Within HSE06, N on O's site in amorphous In-Ga-Zn oxide (In:Ga:Zn = 1:4:1) (at an O site originally bonded to Ga at 1.83 Å, Ga at 1.87 Å, Ga at 1.97 Å, Fermi level at the conduction band minimum, against ½N2 and ½O2) (remark: a learned potential made the glass; not checked against measurements, and a related check on crystals missed; one site in one model) is found to have an energy required to form the defect in charge state +1 of 6.17 eV and an energy required to form the defect in charge state -1 of 3.54 eV. Within r²SCAN, an O vacancy in the near-interface region of crystalline monoclinic HfO₂(001) on amorphous SiO₂ (0.2 Å into the monoclinic HfO2 from interface 1, at a site bonded to 2 Hf + 1 Si, Fermi level at the VBM of monoclinic HfO2, against O2 molecules) (remark: one site in one model; the defect moves or rebonds away from this site; not checked against measurements) is found to have a formation energy of the +2 charge state of -0.99 eV.